Computed values

Task: estimate the r2SCAN meta-GGA result for orthorhombic InAl2N3 (No. 36) (-1.5% uniaxial strain parallel to [001]) (remark: doubtful).
Answer: directionally averaged hole effective mass (harmonic mean) 0.787 mₑ

Task: estimate the DFT (PBE) result for trigonal Ga2AlN3 (No. 156) (+1.5% uniaxial strain parallel to [11-20]).
Answer: directionally averaged hole effective mass (harmonic mean) 0.497 mₑ

Task: estimate the DFT (PBE) result for monoclinic GeSi4 (No. 12) (+2% uniaxial strain parallel to [010]).
Answer: directionally averaged hole effective mass (harmonic mean) 0.211 mₑ, strain energy per atom 3.798 meV atom⁻¹ and uniaxial stress (tension positive) 2.899 GPa

Q: What does SCAN give for α-CsPbI3?
A: The directionally averaged hole effective mass (harmonic mean) is 0.135 mₑ.

Q: What does DFT (PBEsol) give for Mg2CdHgTe4 (Cm) (+1.5% biaxial strain in the (001) plane)?
A: The directionally averaged hole effective mass (harmonic mean) is 0.228 mₑ, the strain energy per atom is 2.174 meV atom⁻¹ and the average in-plane normal stress (+ tensile, − compressive) is 0.697 GPa.

Q: What does DFT (PBEsol) give for orthorhombic KBiHf2O6 (No. 38) (under an applied pressure of 15 GPa)?
A: The directionally averaged hole effective mass (harmonic mean) is 1.621 mₑ.

Q: What does DFT (PBE) give for Hf3SnO8 (Pmm2) (+2% uniaxial strain along [100], other dimensions held) (remark: doubtful)?
A: The directionally averaged hole effective mass (harmonic mean) is 1.937 mₑ.

Task: estimate the PBEsol+D3(BJ) result for trigonal SnSi7C8 (No. 156) (ε_biax = +2.4% in the (0001) plane).
Answer: directionally averaged hole effective mass (harmonic mean) 0.604 mₑ

Q: What does DFT (PBE) give for orthorhombic InNbO4 (No. 65)?
A: The directionally averaged hole effective mass (harmonic mean) is 1.964 mₑ.

Q: What does DFT-LDA give for monoclinic SnGe3Se4 (No. 6)?
A: The directionally averaged hole effective mass (harmonic mean) is 0.376 mₑ.

Q: What does mBJ give for rhombohedral Na3SbSeS3 (No. 160) (ε_biax = -1.5% in the (0001) plane)?
A: The directionally averaged hole effective mass (harmonic mean) is 1.154 mₑ.

Q: What does r2SCAN meta-GGA give for monoclinic Sc2GeTiO7 (No. 8) (remark: doubtful)?
A: The directionally averaged hole effective mass (harmonic mean) is 4.515 mₑ.

Q: What does DFT (PBEsol) give for orthorhombic NaLuTi2O6 (No. 38)?
A: The directionally averaged hole effective mass (harmonic mean) is 1.598 mₑ.

Task: estimate the PBE+D3(BJ) result for orthorhombic SrSnS3 (No. 62) (+3% uniaxial strain parallel to [100]).
Answer: directionally averaged hole effective mass (harmonic mean) 0.841 mₑ, strain energy per atom 3.234 meV atom⁻¹ and uniaxial stress (tension positive) 1.431 GPa

Task: estimate the GLLB-SC result for monoclinic Sn3Pb3SeS2Te3 (No. 8).
Answer: directionally averaged hole effective mass (harmonic mean) 0.134 mₑ

Task: estimate the r2SCAN meta-GGA result for orthorhombic Al4PAs3 (No. 25) (ε_biax = +2.25% in the (001) plane).
Answer: directionally averaged hole effective mass (harmonic mean) 0.278 mₑ, strain energy per atom 8.377 meV atom⁻¹ and average in-plane normal stress (+ tensile, − compressive) 2.623 GPa

Q: What does GLLB-SC give for baddeleyite TiO2?
A: The directionally averaged hole effective mass (harmonic mean) is 1.332 mₑ.
When TiO2 (anatase, I41/amd) is measured, the hole mass is 0.8 m_e.

Task: estimate the DFT (PBE) result for tetragonal Al5PAs4 (No. 119) (at the lattice parameters of Ga5PAs4).
Answer: directionally averaged hole effective mass (harmonic mean) 0.248 mₑ

Q: What does DFT (PBE) give for tetragonal Sr2HfPbO6 (No. 87) (at the lattice parameters of Sr2HfSnO6) (remark: doubtful)?
A: The directionally averaged hole effective mass (harmonic mean) is 1.409 mₑ.

Task: estimate the RPBE result for Ge2HfSiN4O2 (P1).
Answer: directionally averaged hole effective mass (harmonic mean) 3.828 mₑ

Q: What does DFT (PBEsol) give for trigonal K2PdC2 (No. 164) (remark: doubtful)?
A: The directionally averaged hole effective mass (harmonic mean) is 0.739 mₑ.

Task: estimate the r2SCAN meta-GGA result for HgZnGa4S8 (C2).
Answer: directionally averaged hole effective mass (harmonic mean) 0.510 mₑ

Q: What does GLLB-SC give for cubic perovskite PbSnO3?
A: The directionally averaged hole effective mass (harmonic mean) is 1.095 mₑ.

Task: estimate the DFT (PBE) result for cubic MgZnGa4O8 (No. 216) (remark: doubtful).
Answer: directionally averaged hole effective mass (harmonic mean) 2.342 mₑ

Q: What does DFT (PBEsol) give for tetragonal SrMgTi2O6 (No. 107) (remark: doubtful)?
A: The directionally averaged hole effective mass (harmonic mean) is 1.418 mₑ.

Task: estimate the DFT (PBEsol) result for orthorhombic CsCuS2 (No. 63).
Answer: directionally averaged hole effective mass (harmonic mean) 2.256 mₑ

Q: What does r2SCAN meta-GGA give for orthorhombic Sr2HfTiO6 (No. 25) (remark: doubtful)?
A: The directionally averaged hole effective mass (harmonic mean) is 1.397 mₑ.

Task: estimate the DFT (PBEsol) result for monoclinic ScAlSi2O7 (No. 5) (remark: doubtful).
Answer: directionally averaged hole effective mass (harmonic mean) 2.741 mₑ

Q: What does WC give for a freestanding sheet of PbSnO2 (both in-plane lattice constants changed by +0.8%)?
A: The directionally averaged hole effective mass (harmonic mean) is 2.761 mₑ, the strain energy per atom is 0.943 meV atom⁻¹ and the mean in-plane stress (σ_xx + σ_yy)/2 (negative in compression) is 0.477 N/m.

Task: estimate the DFT (PBEsol) result for GeO2 (C2/c) (remark: doubtful).
Answer: directionally averaged hole effective mass (harmonic mean) 5.359 mₑ

Q: What does DFT (PBEsol) give for tetragonal GaAl6Sb7 (No. 119) (ε_biax = -0.5% in the (001) plane)?
A: The directionally averaged hole effective mass (harmonic mean) is 0.157 mₑ, the strain energy per atom is 0.386 meV atom⁻¹ and the average in-plane normal stress (+ tensile, − compressive) is -0.411 GPa.

Task: estimate the r2SCAN meta-GGA result for trigonal GeSi7C8 (No. 156) (+2% uniaxial strain parallel to [0001]).
Answer: directionally averaged hole effective mass (harmonic mean) 0.574 mₑ, strain energy per atom 7.040 meV atom⁻¹ and uniaxial stress (tension positive) 10.58 GPa